Calculated properties

| crystal | space group | case | theory | E_surf [J/m²] |
|---|---|---|---|---|
| La2NiPtO6 | P21/c | (111) surface | r²SCAN | 1.46 |
| (010)-oriented SrNb2Se4 surface | P2_1/m | - | r2SCAN+rVV10 | 0.79 |
| (01-15)-oriented HfTi4N5 surface | R-3m | - | r²SCAN | 1.90 |
| Sc3Ag2Zn2 | Immm | (103) surface | r²SCAN | 1.25 |
| (101)-oriented ZrTi8O6 surface | P2/m | - | r²SCAN | 1.68 |
| (111)-oriented CuV2O6 surface | C2/c | - | r²SCAN | 0.73 |
| high-temperature tetragonal NbO(PO4) | - | (001) surface plane | r²SCAN | 0.40 |
| Sc6ReN8 | Fm-3m | (100) surface | r²SCAN | 1.13 |